When the reaction [CH3O3S]* + MoCl5 → Cl* + [CH3O3S]MoCl4 at a full inhibitor layer of methanesulfonic acid (bound by MeSO3H + NH2* → CH3SO3* + NH3; 3.4 per nm²) on a-Si₃N₄ with 4.3 NH₂/nm² and 4.3 NH/nm² (1.16 nm² periodic slab, gas held at 10 Pa) is calculated with transition-state theory on HSE06-D3(BJ)//r²SCAN+rVV10 (remark: not checked against measurements; its edge-sharing tetrahedra may be unusually reactive; one patch of a glass that a learned potential made; the slab has a lower form; with estimated vibrations), the log10 of the net rate per site in s⁻¹, ignoring competing reactions (250 °C) is -16.5, the log10 of the net rate per site in s⁻¹, ignoring competing reactions (400 °C) is -13.3 and the log10 of the net rate per site in s⁻¹, ignoring competing reactions (550 °C) is -11.2.